We ran scalar-relativistic r²SCAN on an isolated pair of neutral Y and W atoms (lowest electronic state found) and found that its highest occupied orbital eigenvalue εH at 0.8 Å is -4.75 eV, its highest occupied orbital eigenvalue εH at 0.9 Å is -5.65 eV, its highest occupied orbital eigenvalue εH at 1 Å is -4.84 eV, its highest occupied orbital eigenvalue εH at 1.1 Å is -4.53 eV, its highest occupied orbital eigenvalue εH at 1.2 Å is -4.37 eV and its highest occupied orbital eigenvalue εH at 1.3 Å is -4.34 eV.
When the (3 3 -2) face of tantalum metal (Im-3m) (unreconstructed, vicinal to (110)) is calculated with r²SCAN+rVV10 on rescaled PBEsol geometries (remark: not checked against measurements), the electron work function is 4.04 eV.
We ran PBEsol on HSE06 geometries on a Cu atom occupying a Hf lattice site (CuHf) in hafnium zirconate (Pc) (polar orthorhombic phase, Hf and Zr in alternate (001) planes, charge -2, spin 1/2, about C1 symmetry, nucleus: O with 2 Zr at 2.12 to 2.26 Å and 2 Hf at 2.13 to 2.25 Å, 4.45 Å from the atom with the most spin) and found that its isotropic hyperfine interaction with the oxygen-17 nucleus is -2.10 MHz, its ¹⁷O axial hyperfine parameter b with A∥ = a + 2b is -1.38 MHz, its e²qQ/h for ¹⁷O is -1.47 MHz and its Voronoi atomic spin population ρ is 0.008 electrons.
When wurtzite Al0.75Sc0.25N with Gd on 12.5% of the cation sites (stress-free, one quasi-random Al30Sc12Gd6N48 cell, single domain) is calculated with hybrid DFT (HSE06) (remark: not checked against measurements), the piezoelectric coefficient e33 is 2.47 C/m², the piezoelectric coefficient e31 is -0.72 C/m², the piezoelectric coefficient e15 is -0.29 C/m² and the piezoelectric modulus e31,f of a laterally clamped film is -2.21 C/m².
We ran r²SCAN + Boltzmann transport on D022 Al3Hf(112) with one adsorbed H atom per cell (116 Å² surface cell) (remark: this method missed its lab check on pure metals) and found that its 1 - p (0 for a specular surface) is 0.801, its dρ/d(1/t) per surface in the thick-film limit, averaged over transport directions is 21.23 μΩ cm nm, its surface-scattering contribution to the resistivity–thickness product per surface, thick-film limit, current along [11-1] is 24.80 μΩ cm nm, its surface-scattering contribution to the resistivity–thickness product per surface, thick-film limit, current along [1-10] is 17.63 μΩ cm nm, its diffuse scattering cross section per defect is 11.2 Å² and its rise in ρd above the clean-surface value, normalised to one defect per nm² is 2.96 μΩ cm nm.
We ran optB88-vdW//rev-vdW-DF2 on the reaction Rh(EtCp)(chd)* → Rh(cyclo[CH2CHCHCHCHCH])(EtCp)* + H* on Rh(211) (chd: 1,3-cyclohexadiene) (remark: the same calculation in rev-vdW-DF2 missed its lab check; further bonds break past the saddle) and found that its activation energy from the adsorbed reactant is 0.63 eV and its apparent activation energy relative to the gas-phase reactant is -2.93 eV.
When a Si atom (in SiH; bonded to H, and to O and 3 Ir of the surface; one of 2 alike) of reacted Si2H6 (split into HOSi (with O from the slab, on Ir), 4 × H (on Ir) and SiH (on Ir and O)) on Ir(111), with a quarter layer of O in fcc hollows (2×2) (coverage 0.98 per nm²) is calculated with r²SCAN ΔSCF on r²SCAN+rVV10 geometries (remark: its lab check passed, but had no case like this; other products may be lower), the Si 2p3/2 BE (vs. EF, one-point calibration to experiment) is 100.59 eV.
We ran hybrid DFT (HSE06) on a Ga vacancy near the interface of Al2O3 on GaN(0001) (4.2 Å into the GaN from interface 2, the N face, (000-1), of GaN against Al2O3, at a site bonded to 4 N) (remark: one site in one model; the defect moves or rebonds away from this site; includes a wider rearrangement of the stack; not converged with the cell's size; an unsure charge correction; this method missed its lab check; includes rebonding) and found that its optical (vertical) defect level for charge +4 → +3, referenced to the valence band edge of GaN is 1.49 eV, its reorganisation energy released in charge state +3 after vertical charge transition from +4 is 1.24 eV, its optical (vertical) defect level for charge +3 → +4, referenced to the valence band edge of GaN is -0.56 eV, its reorganisation energy released in charge state +4 after vertical charge transition from +3 is 0.81 eV and its configuration coordinate displacement ΔQ for the +4/+3 transition is 7.1 amu^½ Å.
We ran HSE06 on r²SCAN geometries on a Ga atom (bonded to 4 O; 3.80 Å from the defect) at an O vacancy (charge +2; the missing O was bonded to 1 In, 1 Ga and 1 Zn; nearest metals Zn at 2.0 Å, In at 2.3 Å, Ga at 2.9 Å, Zn at 3.2 Å and Ga at 3.3 Å) in underdense amorphous InGaZnO₄ of density 4.75 g/cm³ (remark: such values missed their lab check; a learned potential made the glass) and found that its ⁷¹Ga quadrupole coupling constant (C_Q) is -15.9 MHz.
When the dissociation of SiHN(C(CH₃)(NCH₃))(CH₃)* into SiN(C(CH₃)(NCH₃))(CH₃)* and H* on Si-terminated CoSi₂(111) is calculated with harmonic transition-state theory on optB88-vdW//rev-vdW-DF2 (remark: the same calculation in rev-vdW-DF2 missed its lab check on barriers), the log10 kf(200 °C) in s⁻¹ is 2.5, the log10 kf(300 °C) in s⁻¹ is 4.4, the log10 kf(400 °C) in s⁻¹ is 5.7 and the base-10 logarithm of the per-site reverse rate constant in s⁻¹ at 300 °C and unit coverages is 2.3.
When a free-standing 0.23 nm thick (110) film of Nb (Im-3m) (1 atomic layer) is calculated with PBEsol on rescaled r²SCAN geometries (remark: not checked against measurements), the formation energy per atom relative to the parent bulk crystal at 0 K is 2.733 eV per atom and the (E − E_bulk)/A at 0 K (A the nominal surface area) is 2.87 J/m2.
When a neutral B atom on Si's site in H-covered (11-20) face of 4H-SiC (1.07 nm² cell) is calculated with r²SCAN+rVV10 (remark: this method missed its lab check; includes a rearrangement of the surface; may include the trapping of the dopant's carrier), the segregation energy from the fifth atomic layer to the second atomic layer (negative if favourable) is -0.16 eV.
When the formation of Ti(CH₃)* and CH₄* from Ti(CH₃)₂* and H* on the Si-terminated (021) surface of C49-TiSi₂ (lattice constants a < c < b) is calculated with harmonic transition-state theory on RPBE//rev-vdW-DF2 (remark: the barrier may be far too high, as the path may not begin at the reactant's lowest pose; the path may not begin at the reactant's pose), the base-10 logarithm of the per-site reverse rate constant in s⁻¹ at 300 °C and unit coverages is -1.8.
We ran DFT (r2SCAN) on a Cl substitutional (ClCu) in copper (Fm-3m) (108-site supercell) and found that its max. elastic dipole eigenvalue P_max is 9 eV.
When the gas-phase dissociation Ru(dmbd)(CO)2 → Ru(CO)2 + dmbd (dmbd: 2,3-dimethylbutadiene) is calculated with PBE0-D3(BJ)//ωB97X-D3(BJ) (remark: not checked against measurements), the BDE at 0 K is 2.80 eV.
When a Ce substitutional (CeC) in diamond (carbon) is calculated with r²SCAN with HSE06 band edges (remark: not converged with the cell's size; less sure for a partly filled d or f shell; an unsure finite-size correction; the host's gap may be too narrow; not checked against measurements), the (2+/+) defect level above the top of the valence band is 0.79 eV and the (2+/+) defect level below the bottom of the conduction band is 4.51 eV.
We ran scalar-relativistic CCSD(T) on the isolated neutral Cr–Pd diatomic system (lowest electronic state found, relative to the separate atoms) (remark: not checked against measurements) and found that its interaction energy at a separation of 1.3 Å is 26.74 eV, its interaction energy at a separation of 1.4 Å is 16.46 eV, its interaction energy at a separation of 2 Å is -0.879 eV and its interaction energy at a separation of 2.2 Å is -1.311 eV.
When the isolated neutral B–Cd diatomic system (lowest electronic state found, the interaction energy over the bare nuclei's repulsion) is calculated with scalar-relativistic r²SCAN (remark: not checked against measurements), the screening function at an interatomic distance of 0.125 Å is 0.395, the screening function at an interatomic distance of 0.15 Å is 0.345, the screening function at an interatomic distance of 0.2 Å is 0.272, the screening function at an interatomic distance of 0.25 Å is 0.215, the screening function at an interatomic distance of 0.3 Å is 0.170 and the screening function at an interatomic distance of 0.35 Å is 0.135.
We ran DD-PBE0 on a +2 charged peroxide defect (self-trapped holes) in amorphous indium gallium zinc oxide (In:Ga:Zn = 4:2:3) (on atoms within a few Å of an O site at the top of the valence band, originally bonded to In at 2.10 Å, In at 2.11 Å, In at 2.17 Å, Zn at 2.34 Å) (remark: a learned potential made the glass; not checked against measurements, and a related check on crystals missed; one site in one model) and found that its (2+/0) defect level below the bottom of the conduction band is 1.90 eV and its (2+/0) defect level above the top of the valence band is 1.32 eV.
We ran PBE0-D3(BJ)//ωB97X-D3(BJ) on the gas-phase dissociative ionization e⁻ + SnEt3 → SnEt2 + C2H5⁺ + 2 e⁻ (remark: not checked against measurements) and found that its thermodynamic energy threshold E_thr at 0 K is 9.69 eV.
When the isolated neutral Cu–Ta diatomic system (lowest electronic state found, relative to the separate atoms) is calculated with scalar-relativistic LDA (remark: not checked against measurements), the interaction energy at a separation of 0.35 Å is 7500.7 eV, the interaction energy at a separation of 0.4 Å is 5042.6 eV, the interaction energy at a separation of 0.45 Å is 3511.4 eV, the interaction energy at a separation of 0.5 Å is 2513.2 eV, the interaction energy at a separation of 0.6 Å is 1341.2 eV and the interaction energy at a separation of 0.7 Å is 723.9 eV.
When a Cd atom occupying a Zn lattice site (CdZn) in wurtzite zinc(II) oxide (neutral, 1e20 defects/cm³) is calculated with r²SCAN + T-matrix and Boltzmann transport (remark: this method missed its lab check; the longest shear waves are probably too slow), the mode-averaged phonon-defect scattering rate at 0.5 THz with only the interatomic force constants (IFCs) perturbed is 0.019 ns⁻¹ and the mode-averaged phonon-defect scattering rate at 1 THz with only the interatomic force constants (IFCs) perturbed is 0.26 ns⁻¹.
When the gas-phase dissociative electron attachment e⁻ + MgCl(OEt) → Mg(OEt) + Cl⁻ is calculated with ωB97M-V//ωB97X-D3(BJ) (remark: not checked against measurements), the thermodynamic energy threshold E_thr at 0 K is 1.29 eV.
When electron-impact ion-pair formation from gas-phase TiOBr giving TiO⁺ and Br⁻ is calculated with r²SCAN-D4//ωB97X-D3(BJ) (remark: not checked against measurements), the thermodynamic energy threshold E_thr at 0 K is 7.65 eV.
We ran B3LYP-D4/C-PCM on the first transition state (TS1) along the pathway by which NH₃ breaks the Sn–O bond of Sn(OH)₃-OSn(OH)₃ (a cluster representing SnO₂) in water (3 further explicit waters, etchant at 1 mol/L, a path on which the metal first binds the new group; at this point: Sn-N forms) and found that its distance between the central Sn and the leaving O is 2.130 Å, its magnitude of the imaginary vibrational frequency is 142 1/cm, its forming Sn–N bond distance is 3.057 Å and its entering group–reaction centre–leaving group angle is 63 °.
We ran DFT (PBEsol) on a Be atom occupying a Si lattice site (BeSi) in zinc-blende carborundum (charge -1, 1 unpaired electron) (remark: its small supercell probably lowers the symmetry; from a small supercell, whose images affect the defect strongly; sensitive to a small gap between the defect's levels) and found that its on-site spring constant k_min of beryllium in the most compliant direction is 5.8 eV/Å², its middle eigenvalue of the on-site force-constant matrix of Be is 9.7 eV/Å² and its Be self-force constant along the stiffest principal axis is 11.5 eV/Å².
We ran ωB97M-V without VV10//ωB97X-D3(BJ) on gaseous RhCp(OH2) (name: aqua(cyclopentadienyl)rhodium) and found that its dipole moment μ is 4.25 D.
When a peroxide O-O dimer (self-trapped holes, defect charge +2) in amorphous In-Ga-O (3:1 In:Ga) (on atoms within a few Å of an O site at the top of the valence band, originally bonded to In at 2.03 Å, In at 2.05 Å, In at 2.21 Å) is calculated with DD-PBE0 (remark: a learned potential made the glass; not checked against measurements, and a related check on crystals missed; a single hole may be bound too weakly; one site in one model; a lower form of another sort isn't counted), the defect correlation energy U_eff is -0.93 eV.
We ran RPBE on rescaled r²SCAN geometries on a free-standing wire, 0.58 nm across and running along [110], of tungsten silicide (I4/mmm) (9 atoms per repeat, as W3Si6, 300 K, current along the wire) (remark: not checked against measurements; partly reconstructed from the ideal cut) and found that its Sharvin conductance at a Fermi-level offset of -0.2 eV is 1.76 G₀, its Sharvin conductance at a Fermi-level offset of -0.1 eV is 2.41 G₀, its Sharvin conductance at a Fermi-level offset of +0.1 eV is 4.50 G₀ and its Sharvin conductance at a Fermi-level offset of +0.2 eV is 4.01 G₀.
When H at an interstitial site (Hᵢ) in theta-aluminium oxide (in its lowest form at each charge) is calculated with hybrid DFT (HSE06) (remark: not checked against measurements), the lowest diagonal component of the elastic dipole tensor in its principal axes, for charge state +1 and a Fermi level at the valence band edge (positive if it swells the crystal) is -0.9 eV, the P2 (principal elastic dipole components ordered P1 ≤ P2 ≤ P3, positive = expansive), q = +1, EF = E_VBM is 3.5 eV and the P_max(q = +1, EF = E_VBM), largest eigenvalue of the elastic dipole tensor (positive = expansion) is 6.2 eV.
When the reaction SiH2Cl2(g) → SiH2Cl* + Cl* (dissociative adsorption) at the two atoms of one dimer (bare Si and bare Si) on chlorine-passivated (2×1) reconstruction of the silicon (001) surface, outside the reaction site (2.36 nm² cell) is calculated with transition-state theory on HSE06-D3(BJ)//r²SCAN+rVV10 with a ωB97M-V cluster correction (remark: r2SCAN+rVV10 missed its lab check on barriers), the log10(rate/s⁻¹) per free site from the gas at 1 Torr, 400 °C is 4.6, the log10(rate/s⁻¹) per free site from the gas at 1 Torr, 600 °C is 3.9, the log10(rate/s⁻¹) per free site from the gas at 1 Torr, 800 °C is 3.5, the log10(rate/s⁻¹) per free site from the gas at 1 Torr, 1000 °C is 3.2, the log k (base 10, s⁻¹) referenced to the adsorbed state, T = 400 °C is 10.5 and the log k (base 10, s⁻¹) referenced to the adsorbed state, T = 600 °C is 10.9.
We ran LC-ωPBE-D3(BJ)/SMD//B3LYP-D4 on CH₃C(O)OOH + GeH(GeH₃)(SiH₃)₂ → CH₃COOH + GeH(SiH₃)₂(OGeH₃) (in water) (undissociated molecules at 1 mol/L in pure water, no explicit solvent) (remark: checked against only a few measurements) and found that its free-energy change ΔG from reactants to products at 25 °C is -332.0 kJ mol⁻¹.